crystal, case, method, net spin on all the Ge atoms [electrons], net spin on all the Hg atoms [electrons], net spin on all the O atoms [electrons]
tetragonal germanium dioxide, "Hg replacing Ge (Hg_Ge), charge 0, spin 1, about D2h symmetry", r²SCAN on HSE06 geometries, 0.00, 0.52, 1.49